At the r2SCAN level, Y5Ru4Ni(110) (P4/mmm) (7.1 Å thin film) shows a DOS near E_F (about ±0.2 eV) of 1.034 states/eV per atom.
At the LDA level, an atomically thin sheet of molybdenum ditelluride (P-6m2) (2-layer) (remark: doubtful) shows an electron band mass of 0.54 m0.
According to PET-OMat-S (machine-learned potential), Ir2Ni3 (R-3m) (remark: without LO-TO splitting) has a maximum zone-center phonon frequency (no LO-TO splitting) of 263 cm^-1.
At the HSE06 level, Fe8Si(100) (I4/mmm) (10.9 Å thin film) (remark: doubtful: it includes the strain energy of another functional's geometry) shows a surface formation energy of 1.21 J/m2.
At the HSE06 level, Nb6Mo5Cu (Immm) (remark: doubtful: it includes the strain energy of another functional's geometry) shows an E_form of -0.07 eV atom⁻¹.
According to PET-OMat-S (machine-learned potential), Ta_Sn^{0} in Ta2V3Sn (P6_3/mmc) (pure-element reservoirs, 36-atom supercell) has an E_form of -0.06 eV.
At the PBEsol level, La2Pd6Al(0001) (R-3m) (5.8 Å thin film) shows a work function Φ of 4.22 eV.
According to PBEsol, As substituting for O in Li6CoO4 (P42/nmc) (1 in 16) has a net spin magnetisation per cell of 13 μ_B and a largest single-site spin moment (m_max) of 2.377 μ_B.
According to HSE12s, Fe4Co4Ni5 (I4/m) has a DOS near E_F (about ±0.4 eV) of 0.257 states/eV per atom, a spin polarization ratio near the Fermi energy of -21.74 % and a largest single-site spin moment (m_max) of 3.478 μ_B.
According to HSE06, Se substituting for Te in Pd5Ag2Te (I4mm) (1 in 4) (remark: doubtful: it includes the strain energy of another functional's geometry) has an energy of substitution of 0.86 eV.
According to HSE06, Cs2Hg3Sn2S8 (P-1) has an E_form of -0.63 eV atom⁻¹.
According to SevenNet-0+D3(BJ) (machine-learned potential), Zn2CdHgTeSe3 (Cm) has an atomic volume of 27.1 Å³ per atom.
According to LDA, V_S^{0} (site 4 of 10) in Hf3ZrTaS10 (P3m1) (pure-element reservoirs, 45-atom supercell) (remark: doubtful: it includes the strain energy of another functional's geometry) has an E_form of 2.67 eV.
According to HSE06, V_N^{0} (next to 1 In, 3 Sc and 2 Y) in ordered YSc1.5In0.5N3 (P2/m) (cell size N_atoms = 24) has a calculated maximum gap around the Fermi energy of 0.967 eV and a calculated energy gap between occupied and unoccupied states of 0.000 eV.
At the r²SCAN+D3(BJ) level, TaMo2Se3S3 (Cm) shows a Se–neighbour distance averaged over the 3 closest atoms of 2.548 angstrom and a S–neighbour distance averaged over the 3 closest atoms of 2.418 angstrom.
At the r2SCAN level, Ta8Co3NiAl12 (R-3m) shows an E_form of -0.45 eV atom⁻¹.
According to r2SCAN, Hf5Ru4Zn (P4/mmm) has a DOS near E_F (about ±0.4 eV) of 0.283 states/eV per atom.
According to rVV10, a sheet of ErHCl (R-3m) (1 layer) has a DOS near E_F (about ±0.2 eV) of 2.434 states/eV per atom, a spin polarization ratio near the Fermi energy of -93.79 % and a largest single-site spin moment (m_max) of 2.539 μ_B.
According to PET-OMAD-S (machine-learned potential), TiGa2Al3 (P-4m2) has an atomic volume of 16.4 Å³ per atom.
At the r2SCAN level, a neutral Sn-on-Mn antisite (site 1 of 2) in MgMn2SnO6 (R3) (40-atom cell, from the pure elements) shows an E_form of 1.02 eV.
According to HISS, CsCdTlCl6(11-20) (P312) (13.6 Å thin film) (remark: doubtful: it includes the strain energy of another functional's geometry) has a surface formation energy of 0.12 J/m2.
According to SevenNet-l3i5 (machine-learned potential), Cl_N in Zr8C5N3 (R-3m) (1 out of 6) has an energy of substitution of 2.08 eV.
At the MACE-MPA-0 (machine-learned potential) level, Pd2NiF8 (C2/m) (remark: not the ground state) shows a lowest Γ-point phonon frequency excluding acoustic modes (imaginary reported as negative) of 73.28 cm^-1.
According to AM05, Re_Mo in TaMoNiAl (F-43m) (x_Re = 25%) (remark: doubtful: the average over energy may be far from the value at the Fermi level itself, and can even change the other way) has a DOS near E_F (about ±0.4 eV) of 0.628 states/eV per atom.
At the r2SCAN level, a neutral O vacancy (site 2 of 8) in CdZnGeO4 (Cm) (28-atom cell, from the pure elements) shows an E_form of 3.33 eV.
At the r2SCAN level, V2Sn3Se10 (C2/m) shows a DOS near E_F (about ±0.4 eV) of 0.392 states/eV per atom, a spin polarization ratio near the Fermi energy of 60.80 % and a largest single-site spin moment (m_max) of 1.372 μ_B.
At the PET-OMat-S (machine-learned potential) level, V_Zr^{0} in Zr4AuGa (P4/mcc) (pure-element reservoirs, 24-atom supercell) shows an E_form of 2.50 eV.
At the r²SCAN+SOC level, CaInAs(100) (P4/nmm) (12.5 Å thin film) (remark: doubtful) shows a work function Φ of 3.86 eV.
At the r2SCAN level, In_Po in Rb2PoBr6 (Fm-3m) (1 out of 4) shows a largest single-site spin moment (m_max) of 0.069 μ_B.
At the HSE06 level, the (110) surface of MgMnRhPt (F-43m) (6.5 Å film) (remark: doubtful: it includes the strain energy of another functional's geometry) shows a surface formation energy of 1.74 J/m2.
According to PBEsol, Co2PtNi3 (Amm2) has an E_form of 0.00 eV atom⁻¹.
According to PBEsol, the (101) surface of AgAl8 (I4/mmm) (10.9 Å film) has a DOS near E_F (about ±0.2 eV) of 0.458 states/eV per atom.